Formula & System & Functional & Remark & Result \\
\hline
neutral Hf atom interacting with a neutral Au atom in vacuum & for the lowest-energy unrestricted determinant found & scalar-relativistic Hartree-Fock & unlike r2SCAN's & number of excess majority-spin electrons at a distance of 0.7 Å 3; number of excess majority-spin electrons at a distance of 1.6 Å 3 \\
neutral Ne atom interacting with a neutral Ti atom in vacuum & for the lowest-energy unrestricted determinant found & scalar-relativistic ωB97M-V & unlike r2SCAN's & number of excess majority-spin electrons at a distance of 2.6 Å 2; number of excess majority-spin electrons at a distance of 2.8 Å 2 \\
neutral Fe atom interacting with a neutral Cd atom in vacuum & for the lowest-energy unrestricted determinant found & scalar-relativistic Hartree-Fock & unlike r2SCAN's & number of excess majority-spin electrons at a distance of 0.6 Å 2; number of excess majority-spin electrons at a distance of 0.7 Å 2; number of excess majority-spin electrons at a distance of 0.8 Å 2; number of excess majority-spin electrons at a distance of 0.9 Å 2; number of excess majority-spin electrons at a distance of 1.3 Å 6; number of excess majority-spin electrons at a distance of 1.4 Å 6 \\
neutral Rb atom interacting with a neutral Bi atom in vacuum & for the lowest-energy unrestricted determinant found & scalar-relativistic PBE0 & unlike r2SCAN's & number of excess majority-spin electrons at a distance of 2.4 Å 0.00 \\